Computed values

compound; system; method; remark; P 2p binding energy shift with respect to the pristine bulk [eV]
zinc blende GaP; complex formed by a P vacancy defect and Ga-site Zn, charge +2, atom: P with 1 Zn at 2.29 Å and 3 Ga at 2.34 to 2.37 Å, 2.3 Å from the defect; PBEsol ΔSCF on r²SCAN geometries; "such values missed their lab check, which had only other elements; one k-point can split like atoms by about 0.3 eV"; 0.27